Calculated properties

Calculations on an ilmenite-type zinc metatitanate(0001) slab (space group R-3) (9.2 Å film) with DFT-PBEsol yield an electron affinity of 3.31 eV. With SevenNet-0 (machine-learned potential), we obtain for ordered Ta0.5Nb0.5C (space group P-6m2) a bulk elastic modulus of 263 GPa. With SCAN, we obtain for a slab model of the (100) surface of TiCu (about 8 Å thick, with Ag for the outermost Cu) a DOS within ~0.2 eV of E_F of 0.963 states/eV per atom. Calculations on antimony at the selenium position (Sb_Se) (site 5 of 7) in ordered HfS0.25Se1.75 (space group P1) (1 in 14) with PBE+D3(BJ) yield a lattice parameter along the a axis of 3.690 Å, a lattice parameter b of 6.407 Å, a c of 12.72 Å, an average bond length at the dopant site (3 nearest neighbors) of 2.930 Å and a volume change per atom of 0.092 %. With r2SCAN+rVV10, we obtain for a neutral sulfur vacancy (V_S) in BaPbSO6 (space group F-43m) (36-atom cell) (remark: doubtful: the average over energy may be far from the value at the Fermi level itself, and can even change the other way) a DOS within ~0.4 eV of E_F of 0.704 states/eV per atom. Calculations on a slab model of the (110) surface of RuNiSi2 (about 8 Å thick, with Co for the outermost Ru) with DFT (LDA) yield a DOS within ~0.2 eV of E_F of 0.534 states/eV per atom. Calculations on nitrogen at the oxygen position (N_O) (site 4 of 4) in ordered Ba0.5Sr0.5TiO3 (space group P4mm) (8.33% N) with WC yield a theoretical maximum gap around the Fermi energy of 1.187 eV and a theoretical occupied-unoccupied gap of 0.000 eV. As measured, Ba0.5Sr0.5TiO3 (alloy, Pm-3m) has an optical gap of 3.05 eV (film, spin-coated at 5500 rpm on Si, annealed at 850 C, Tauc plot from reflectance). With MACE-MPA-0 (machine-learned potential), we obtain for a Hf2CrN3(10-10) slab (space group P-3m1) (5.5 Å film) a γ_surf of 2.31 J/m². With DFT (LDA), we obtain for Sc2InN3 (space group P-3m1) a lattice parameter along the a axis of 3.186 Å and a c of 15.51 Å. Calculations on a BeCdSSe(11-20) slab (space group R3m) (7.7 Å film) with PBE+D3(BJ) yield an electron affinity of 3.68 eV. With DFT-PBEsol, we obtain for an ordered MgS0.5Se0.5(11-20) slab (space group R-3m) (5.6 Å film) a theoretical E_g (direct) of 0.410 eV. Calculations on P substituting for Te in rock-salt SnTe (space group Fm-3m) (1 in 16) with DFT-PBEsol yield a lattice parameter along the a axis of 6.225 Å, an average bond length at the dopant site (6 nearest neighbors) of 2.883 Å and a volume change per atom of -2.489 %. Calculations on a Ru5Rh2(100) slab (space group C2/m) (8.8 Å film) with r2SCAN+SOC yield a work function φ of 4.75 eV. Calculations on an ordered NiGe0.5Si0.5(010) slab (space group Pmc21) (17.2 Å film) with DFT-PBE yield an average nearest-neighbor distance ⟨d_NN⟩ of 2.311 Å, a slab thickness d between the centres of the outermost atoms of 15.82 Å and a shortest interatomic distance of 2.231 Å. With DFT-PBEsol, we obtain for gallium at the tin position (Ga_Sn) in ThCoSn (space group P-62m) (1 in 9) a substitution energy of 0.00 eV. Calculations on a β-mercury sulfide(110) slab (space group F-43m) (16.7 Å film) with vdW-DF-cx yield an electron affinity of 5.34 eV. Calculations on a CoNi2Al3(10-10) slab (space group P-3m1) (10.5 Å film) with DFT (LDA) (remark: doubtful: it includes the strain energy of another functional's geometry) yield a γ_surf of 2.40 J/m². With HSE06@PBE, we obtain for a slab model of the (10-10) surface of zinc sulfide (ZnS) (about 13 Å thick) an IP of 6.84 eV. With PET-OMAD-S (machine-learned potential), we obtain for Hf substituting for Zr in ZrNb3C4 (space group R-3m) (1 in 4) a substitution energy of -0.11 eV. Calculations on MgRuO3 (space group R3c) with DFT-PBE yield a DOS within ~0.4 eV of E_F of 0.466 states/eV per atom, a spin polarization near the Fermi level of -42.49 % and a maximum local spin moment of 1.109 μ_B. With DFT-r2SCAN, we obtain for a neutral Ge-on-Se antisite in AuGaGeSe4 (space group I-4) (35-atom cell, from the pure elements) (remark: doubtful: it includes the strain energy of another functional's geometry) an E_f of 1.84 eV. With r2SCAN+rVV10, we obtain for an ordered Sc0.5Al0.5N(010) slab (space group Pna21) (6.8 Å film) a γ_surf of 2.07 J/m². Calculations on the (100) surface of titanium orthosilicate (TiSiO4) (space group Cmmm) (9.4 Å film) with DFT-PBE yield an IP of 7.43 eV. With DFT-PBE, we obtain for phosphorus at the silicon position (P_Si) in PbSi2C3 (space group Imm2) (1 in 10) a lattice parameter along the a axis of 3.250 Å, a lattice parameter b of 9.948 Å, a c of 4.695 Å, an average bond length at the dopant site (4 nearest neighbors) of 1.838 Å and a volume change per atom of -0.441 %.